| crystal | symmetry | system | functional | remark | surface energy σ [J m⁻²] | expt. |
|---|---|---|---|---|---|---|
| Cd2ZnTe3 | Imm2 | (010) surface, 6.7 Å film | PET-MAD-S 1.6+D3(BJ) (machine-learned potential) | - | 0.44 | - |
| tetragonal AlNaSi(100) surface | P4/nmm, no. 129 | 8.1 Å thin film | RPBE+D3 | doubtful: it includes the strain energy of another functional's geometry | 0.82 | - |
| HfGeTe4 | Cmc21 | (110) surface, 3.8 Å film | DFT (PBE) | - | 0.30 | - |
| TiVSi4 | F222 | (110) surface, 6.1 Å film | DFT (PBE) | - | 2.34 | - |
| orthorhombic CdHg2Te3(010) surface | Imm2, no. 44 | 20.8 Å thin film | PET-OMat-S+D3(BJ) (machine-learned potential) | - | 0.27 | - |
| cubic In(001) surface | Im-3m, no. 229 | 11.2 Å thin film | DFT-LDA | doubtful: it includes the strain energy of another functional's geometry | 0.60 | In (I4/mmm): mean surface energy = 0.674 J/m² (high temperature, near melting point) |
| ZrMo2N3 | Cmc21 | (010) surface, 22.5 Å film | DFT (PBEsol) | - | 1.94 | - |
| wurtzite InP(11-20) surface | - | 14.7 Å thin film | Vashishta (force field) | - | 0.52 | InP (F-43m): surface energy = 0.86 J/m² ((110) face, fracture surface energy) |
| MoP | P-6m2 | (11-20) surface, 6.4 Å film | DFT (PBEsol) | - | 2.65 | - |
| orthorhombic O2Si(010) surface | Pna2_1, no. 33 | 10.6 Å thin film | DFT (PBEsol) | - | 2.02 | O2Si (phase not stated): mean surface energy = 0.307 J/m² (silica) |
| Cu2Sb-type AlGeMn(100) surface | - | 5.8 Å thin film | optB86b-vdW | doubtful: it includes the strain energy of another functional's geometry | 1.70 | - |
| orthorhombic BaF4Zn(110) surface | Cmc2_1, no. 36 | 12.1 Å thin film | r2SCAN meta-GGA | doubtful: it includes the strain energy of another functional's geometry | 0.60 | - |
| rock-salt CsF(110) surface | - | 12.6 Å thin film | DFT-LDA | doubtful: it includes the strain energy of another functional's geometry | 0.34 | - |
| α-Cl2Zn(110) surface | - | 8.3 Å thin film | AM05 | - | 0.25 | - |
| tetragonal Al2GaP3(100) surface | I-4m2, no. 119 | 7.8 Å thin film | r2SCAN+D3(BJ) | doubtful: it includes the strain energy of another functional's geometry | 1.12 | - |
| SeZn(110) surface | - | 10.0 Å thin film | DFT (PBE) | doubtful: it includes the strain energy of another functional's geometry | 0.39 | surface energy = 0.6 J/m² ((110) face, fracture energy, fracture experiments) |
| theta-Al2O3(110) surface | - | 5.7 Å thin film | CHGNet 0.3.0 (machine-learned potential) | - | 1.16 | Al2O3 (phase not stated): mean surface energy = 0.905 J/m² (face) |
| SnGe2SeTe2 | Cm | (010) surface, 4.2 Å film | r2SCAN meta-GGA | doubtful: it includes the strain energy of another functional's geometry | 0.17 | - |
| ThCo2Si2 | I4/mmm | (100) surface, 8.0 Å film | MACE-MPA-0 (machine-learned potential) | - | 1.71 | - |
| fluorite CdF2(110) surface | - | 11.2 Å thin film | DFT (PBE) | - | 0.68 | - |
| orthorhombic Ga2MnTi(110) surface | Pmmm, no. 47 | 6.6 Å thin film | MACE-MPA-0 (machine-learned potential) | - | 1.28 | - |
| Fe2CoNi | I4/mmm | (100) surface, 3.6 Å film | DFT (PBE) | - | 2.34 | - |
| orthorhombic Cd2SeTe2Zn(010) surface | Imm2, no. 44 | 8.7 Å thin film | SevenNet-0 (machine-learned potential) | - | 0.19 | - |
| orthorhombic MoTa2W3(010) surface | Cmm2, no. 35 | 4.5 Å thin film | PET-OMat-S (machine-learned potential) | - | 2.74 | - |
| monoclinic Cl3GeRb(100) surface | P2_1/m, no. 11 | 16.4 Å thin film | DFT (PBEsol) | - | 0.12 | - |
| orthorhombic GeSiZr2(010) surface | Pmn2_1, no. 31 | 14.0 Å thin film | DFT (PBEsol) | - | 2.29 | - |
| orthorhombic CLi(100) surface | Immm, no. 71 | 10.9 Å thin film | LAK | doubtful: it includes the strain energy of another functional's geometry | 0.58 | - |
| tetragonal HfN2Zr(110) surface | P4/mmm, no. 123 | 9.1 Å thin film | DFT-LDA | doubtful: it includes the strain energy of another functional's geometry | 2.03 | - |
| tetragonal Cu2Ni(001) surface | I4/mmm, no. 139 | 10.6 Å thin film | MEAM (force field) | - | 1.39 | - |
| trigonal BInNP(11-20) surface | P3m1, no. 156 | 10.1 Å thin film | DFT (PBE) | - | 0.56 | - |
| CsCl-type AlPd(110) surface | - | 8.6 Å thin film | optB88-vdW | doubtful: it includes the strain energy of another functional's geometry | 1.30 | - |
| tetragonal Pb2Pd(101) surface | I4/mcm, no. 140 | 6.8 Å thin film | PET-MAD-S 1.6 (machine-learned potential) | - | 0.58 | - |